First-principles data

| Formula | Symmetry | Functional | Volume [Å³ per atom] |
|---|---|---|---|
| Ba4CuIr2O9 | P1 | r²SCAN | 15.3 |
| half-Heusler ThPtSn | - | r²SCAN | 26.2 |
| K4BiTa3O12 | Im-3m | r²SCAN | 13.1 |
| Hf2TiC2 | C2/m | r²SCAN | 14.0 |
| Sc5NbN6 | C2/m | r²SCAN | 11.1 |
| Ag2PdGeSe4 | I-4 | r2SCAN+rVV10 | 24.4 |
| Ti5Mn3 | P4/mmm | r²SCAN | 14.4 |
| Y2MnRu2 | Immm | r²SCAN | 20.1 |
| LaGeO3Cl | C2/m | r²SCAN | 16.2 |
| YNi4Ag | F-43m | r²SCAN | 13.8 |
| Ba4SrAu5 | P4/mmm | r²SCAN | 30.8 |
| Cs2Cu3PuCl12 | C2/m | r2SCAN+U+rVV10 | 29.0 |
| Ba12MgZn5 | Immm | r²SCAN | 45.5 |
| Ca3MnP3 | Imm2 | r²SCAN | 23.2 |
| ZrNb2Mn3 | P4/mmm | r²SCAN | 16.6 |
| CsRbRuO4 | P21/m | r²SCAN | 21.0 |